DFT results

At the revPBE+D3(BJ) level, ZnPb3O4 (P4mm) shows a directionally averaged hole effective mass (harmonic mean) of 2.393 m_0.
At the PBEsol level, Ba2BiNbO6 (Pmm2) (remark: doubtful) shows a directionally averaged hole effective mass (harmonic mean) of 1.018 m_0.
According to PBE, CuGaSSe (Cc) (-1.2% biaxial strain in the (100) plane) has a directionally averaged hole effective mass (harmonic mean) of 0.201 m_0, a strain energy of 2.717 meV atom⁻¹ and an average in-plane stress (tensile positive) of -1.679 GPa.
According to GLLB-SC, Sn6Pb2SSe5Te2 (Pm) has a directionally averaged hole effective mass (harmonic mean) of 0.780 m_0.
At the optB88-vdW level, HfSnS4 (P-3m1) (uniaxially strained by -1.6% along [11-20]) (remark: doubtful) shows a directionally averaged hole effective mass (harmonic mean) of 0.403 m_0.
According to r²SCAN+D3(BJ), In4Te2SeS (P3m1) has a directionally averaged hole effective mass (harmonic mean) of 0.169 m_0.
At the r2SCAN level, YGaAl2N4 (C2/m) (uniaxially strained by -1% along [100]) shows a directionally averaged hole effective mass (harmonic mean) of 0.472 m_0, a strain energy of 1.317 meV atom⁻¹ and a σ_uniaxial (tensile > 0) of -4.050 GPa.
At the r2SCAN level, GaSc3O6 (R3) (+2% (0001) biaxial strain, out-of-plane dimension fixed) shows a directionally averaged hole effective mass (harmonic mean) of 1.243 m_0, a strain energy of 12.92 meV atom⁻¹ and an average in-plane stress (tensile positive) of 9.241 GPa.
According to mBJ, CdZn4S5 (P3m1) ((0001) in-plane biaxial strain of +1%) has a directionally averaged hole effective mass (harmonic mean) of 0.907 m_0.
At the optB88-vdW level, B4N3P (Cm) (+1.5% biaxial strain in the (001) plane) shows a directionally averaged hole effective mass (harmonic mean) of 0.385 m_0.
At the PBE level, rutile TiO2 (P42/mnm) (-1.5% biaxial strain in the (001) plane) shows a directionally averaged hole effective mass (harmonic mean) of 2.260 m_0, a strain energy of 5.323 meV atom⁻¹ and an average in-plane stress (tensile positive) of -5.342 GPa. In the lab, unstrained TiO2 (anatase, I41/amd) shows a hole mass of 0.8 m_e (298 K).
According to PBE, KBiZr2O6 (Pmm2) (uniaxially strained by +1.2% along [010]) (remark: doubtful) has a directionally averaged hole effective mass (harmonic mean) of 1.868 m_0.